Simulation summary

DFT (r2SCAN) predicts that LaCuZnGa2 (I-4m2) has an elastic constant C11 of 165 GPa, an elastic constant C12 of 35.9 GPa, an elastic constant C13 of 61.9 GPa, an elastic constant C33 of 130 GPa, an elastic constant C44 of 52.8 GPa and an elastic constant C66 of 45.0 GPa.
hybrid DFT (HSE06) gives monoclinic Au₄Ba₃Sb₂ (C2/m) a theoretical VBM–CBM gap of 0.00 eV.
DFT (r2SCAN) predicts that orthorhombic B₂CeNiRu₂ (Cmmm) has an electronic DOS at the Fermi energy of 0.57 per eV per atom.
DFT (r2SCAN) predicts that rhombohedral Al₇Cu₂La₃ (R-3m) has a rigidity modulus of 55.0 GPa, a Young's modulus of 135 GPa, a Poisson ratio (ν) of 0.22, a mass per unit volume of 5.07 g/cm³, a bulk modulus of elasticity of 81.1 GPa and a universal anisotropy of 0.23.
hybrid DFT (HSE06) predicts that rhombohedral CaIn₄Se₈Sn (R3m) has a theoretical VBM–CBM gap of 0.00 eV.
DFT (r2SCAN) gives rhombohedral AlGdH₆ (R-3m) an E_f of -0.36 eV atom⁻¹.
DFT (r2SCAN) predicts that MnAl5 (Pmma) has a Weiss temperature of 183 K.
DFT (r2SCAN) predicts that SrCrO4 (Cmcm) has an average Bader volume of Sr of 16.9 Å^3, an average Bader volume of Cr of 7.0 Å^3 and an average Bader volume of O of 17.3 Å^3.
DFT (r2SCAN) gives La3Ni3Ir (Cmcm) a d_NN(Ni–Ni) of 2.48 Å, a shortest Ni–Ir bond length of 2.56 Å and a shortest La–Ni bond length of 2.75 Å.
DFT (r2SCAN) gives Ba2Pd3AuSn4 (P-4m2) a bare conduction-electron plasma energy E_p of 4.30 eV, a smallest principal Drude plasma energy ħω_p of 2.82 eV, a lowest-energy plasmon of 11.24 eV, a plasmonic FOM (−Re ε/Im ε) at 633 nm of 0.79, an α_s (opaque sample) of 37 % and a fraction of daylight transmitted by a 10-nm-thick film of 41 %.
r2SCAN+U predicts that Pb2Cu(BO3)2 (P21/c) has an E_above_hull of 0.0 meV atom⁻¹, a mass per unit volume of 7.08 g/cm³ and a formation energy per atom including spin-orbit coupling of -1.839 eV atom⁻¹. As measured, it has a density of 7.172 g/cm³ (X-ray density).
DFT (r2SCAN) predicts that Pd4PtAu (P4/mmm) has an electronic DOS at the Fermi energy of 1.10 per eV per atom.